First-principles data

silver tin antimonide (AgSnSb) (space group #216), +2.25% strain along the [001] axis, no transverse cell relaxation by r²SCAN => mean distance to the nearest neighbour 2.971 Å, shortest distance from Sb to its first shell of neighbours 2.971 Å, longest distance from Sb to its first shell of neighbours 2.971 Å
potassium copper chloride (KCuCl2) (space group #122) by MS1 => volume 24.9 Å³ per atom